Calculated properties

## FeCoNi (P3m1), neutral vacancy on the Fe sublattice (V_Fe), under +1.5% of biaxial strain in the (0001) plane, 27-atom cell, from the pure elements
PET-OMat-S (machine-learned potential) results
defect formation enthalpy ΔH_f: 1.58 eV

## Ni3Al5 (C2/m), neutral Ni vacancy (site 1 of 2), 32-atom cell, Al-rich
DFT-r2SCAN results
remark: doubtful: it includes the strain energy of another functional's geometry
defect formation enthalpy ΔH_f: 1.09 eV

## Na3Cl2Br (I4/mmm), neutral vacancy on the Cl sublattice (V_Cl), 30-atom cell, from the pure elements
MACE-MPA-0+D3(BJ) (machine-learned potential) results
defect formation enthalpy ΔH_f: 3.99 eV

## Mg2Zn5O7 (R3m), neutral Li in an interstitial position (Li_i), 42-atom cell, from the pure elements
DFT-r2SCAN results
defect formation enthalpy ΔH_f: -0.15 eV

## Al2SbBi (Pm), neutral vacancy on the Sb sublattice (V_Sb) (site 1 of 3), 24-atom cell, from the pure elements
DFT-PBEsol results
defect formation enthalpy ΔH_f: 3.10 eV

## GaN, neutral H in an interstitial position (H_i), 36-atom cell, Ga-rich
DFT-PBEsol results
defect formation enthalpy ΔH_f: 2.78 eV

## W2MoSi6 (Fmmm), neutral vacancy on the Si sublattice (V_Si) (next to 1 Mo, 5 Si and 4 W), 27-atom cell, from the pure elements
DFT-PBE results
defect formation enthalpy ΔH_f: 2.69 eV

## Ru6Ga5Al (Pmmm), neutral Al-on-Ga antisite (site 1 of 3), 24-atom cell, from the pure elements
DFT-r2SCAN results
defect formation enthalpy ΔH_f: -0.80 eV

## spinel CdIn2O4 (Fd-3m), neutral O vacancy, 28-atom cell, from the pure elements
DFT-PBE results
defect formation enthalpy ΔH_f: 3.48 eV

## GeSi2N4 (Pm), neutral vacancy on the Ge sublattice (V_Ge) (site 1 of 2), 28-atom cell, from the pure elements
PET-OMat-S (machine-learned potential) results
defect formation enthalpy ΔH_f: 8.50 eV

## GeSi5 (I-4m2), neutral vacancy on the Si sublattice (V_Si) (site 3 of 3), 30-atom cell, Ge-rich
PET-MAD-S 1.6 (machine-learned potential) results
defect formation enthalpy ΔH_f: 3.64 eV

## MgInAlO4 (R3m), neutral O vacancy (next to 3 Al), 28-atom cell, from the pure elements
DFT (LDA) results
remark: doubtful: it includes the strain energy of another functional's geometry
defect formation enthalpy ΔH_f: 6.67 eV

## Mg3Zn3S5Se (P3m1), neutral vacancy on the Se sublattice (V_Se), 48-atom cell, from the pure elements
DFT (LDA) results
remark: doubtful: it includes the strain energy of another functional's geometry
defect formation enthalpy ΔH_f: 3.82 eV

## FeN (I-4m2), neutral H interstitial, under +2.4% of biaxial strain in the (001) plane, 32-atom cell, Fe-rich
PET-OMat-S (machine-learned potential) results
defect formation enthalpy ΔH_f: 0.86 eV

## wolframite-type ScTaO4 (P2/c), neutral vacancy on the Sc sublattice (V_Sc), 24-atom cell, from the pure elements
DFT-r2SCAN results
defect formation enthalpy ΔH_f: 15.50 eV

## R8 Si, neutral C in an interstitial position (C_i), 32-atom cell, from the pure elements
DFT-PBEsol results
remark: doubtful: it includes the strain energy of another functional's geometry
defect formation enthalpy ΔH_f: 2.26 eV

## ZnGeP2 (P-4m2), neutral Ge vacancy, 32-atom cell, from the pure elements
DFT (LDA) results
remark: doubtful: it includes the strain energy of another functional's geometry
defect formation enthalpy ΔH_f: 4.10 eV

## Ti2NbTa2C5 (Cm), neutral Ti on the Ta site (Ti_Ta) (site 1 of 2), 30-atom cell, from the pure elements
DFT-PBE results
defect formation enthalpy ΔH_f: -0.49 eV

## Ge5Si7 (P3m1), neutral vacancy on the Ge sublattice (V_Ge) (site 1 of 5), 36-atom cell, Si-rich
PET-OMat-S (machine-learned potential) results
defect formation enthalpy ΔH_f: 2.49 eV

## rutile-type ZrO2 (P42/mnm), neutral N in an interstitial position (N_i), 24-atom cell, O-rich
SevenNet-l3i5 (machine-learned potential) results
defect formation enthalpy ΔH_f: 4.16 eV

## CdTe, neutral Cd on the Te site (Cd_Te), 32-atom cell, Cd-rich
DFT (LDA) results
defect formation enthalpy ΔH_f: 2.62 eV

## Cd4TeSe3 (P-43m), neutral Se vacancy, 32-atom cell, from the pure elements
DFT-PBEsol results
defect formation enthalpy ΔH_f: 2.64 eV

## HgP4 (P21/c), neutral P on the Hg site (P_Hg), 40-atom cell, P-rich
r2SCAN+D3(BJ)-ATM results
remark: doubtful: it includes the strain energy of another functional's geometry
defect formation enthalpy ΔH_f: 1.88 eV

## Y2TaNbO8 (C2), neutral Y vacancy (site 1 of 2), 24-atom cell, from the pure elements
DFT-r2SCAN results
defect formation enthalpy ΔH_f: 15.74 eV

## KNaH2S2 (Pm), neutral vacancy on the H sublattice (V_H) (site 2 of 2), 36-atom cell, from the pure elements
PET-OMat-S (machine-learned potential) results
defect formation enthalpy ΔH_f: 1.18 eV

## InGaAl2O6 (R3), neutral Al on the In site (Al_In), 40-atom cell, from the pure elements
optB88-vdW results
remark: doubtful: it includes the strain energy of another functional's geometry
defect formation enthalpy ΔH_f: -4.08 eV

## InSb, neutral Sb self-interstitial (Sb_i), 32-atom cell, Sb-rich
DFT-PBEsol results
remark: doubtful: it includes the strain energy of another functional's geometry
defect formation enthalpy ΔH_f: 2.76 eV

## wurtzite ZnSe (P63mc), neutral Zn-on-Se antisite, 36-atom cell, Se-rich
DFT-PBE results
remark: doubtful
defect formation enthalpy ΔH_f: 5.55 eV

## ZrMoTe4 (P21/m), neutral vacancy on the Zr sublattice (V_Zr), 24-atom cell, from the pure elements
r2SCAN+rVV10 results
defect formation enthalpy ΔH_f: 4.66 eV

## Cu (Fm-3m), neutral H interstitial, 27-atom cell, from the pure elements
DFT-PBE results
remark: doubtful: it includes the strain energy of another functional's geometry
defect formation enthalpy ΔH_f: 0.67 eV

## ZrCuSi2 (P4/nmm), neutral Zr self-interstitial (Zr_i), 32-atom cell, from the pure elements
DFT-PBE results
remark: doubtful: it includes the strain energy of another functional's geometry
defect formation enthalpy ΔH_f: 2.71 eV

## Si4Ge3Sn (P3m1), neutral Ge-on-Si antisite (next to 1 Ge and 3 Sn), 32-atom cell, from the pure elements
DFT-PBE results
remark: doubtful: it includes the strain energy of another functional's geometry
defect formation enthalpy ΔH_f: -0.04 eV